Calculated properties

- breakdown of CHCHCCHC already adsorbed on rhodium (100) into CHCCHC* and CH*: r2SCAN+rVV10//rev-vdW-DF2 (remark: the same calculation in rev-vdW-DF2 missed its lab check) activation barrier from the adsorbed reactant 1.00 eV
- reaction Mo(CH2CHCH2)Cp(CO)2* → Mo(cyclo[CCHCHCHCH])(CH2CHCH2)(CO)2* + H* on Mo(321) precovered with 6.6 CO per nm², 1.67 nm² cell: RPBE//rev-vdW-DF2 (remark: an adsorbate's ring lies on the surface, and has nearly left its metal; the barrier may be far too high, as the path may not begin at the reactant's lowest pose; the barrier may be too low, as DFT didn't follow the whole path) activation barrier from the adsorbed reactant 1.45 eV
- CH3CH2OH* → CH3CHOH* + H* on Ru(0001) precovered with 2.0 CH2CHCHCH2/nm², 1.02 nm² cell: rev-vdW-DF2 (remark: this method missed its lab check on clean surfaces' barriers) activation barrier from the adsorbed reactant 0.74 eV, reverse activation barrier from the separately adsorbed products 0.94 eV
- the reaction Cu(P(CH3)3)(Cp)* → Cu(cyclo[CCHCHCHCH])(P(CH3)3)* + H* on Al-terminated θ-CuAl2(001) precovered with 2.7 CH3CH(CH2)CH3 per nm², 1.83 nm² cell: RPBE//rev-vdW-DF2 (remark: the surface itself rearranges; a bond is so stretched that an adsorbate may be little more than its pieces; the layer rearranges into a higher form than its reference, and a lower one may exist; the barrier may be far too high, as the path may not begin at the reactant's lowest pose; the search may have missed a lower arrangement of the layer; the reactant is unbound in this method, so this means little) activation barrier from the adsorbed reactant 0.44 eV
- CH3CHCH2* → CH3CHCH* + H* on Ir(100): r2SCAN+rVV10//rev-vdW-DF2 (remark: the same calculation in rev-vdW-DF2 missed its lab check) activation barrier from the adsorbed reactant 0.27 eV, energy of the transition state relative to the gas-phase reactant -1.69 eV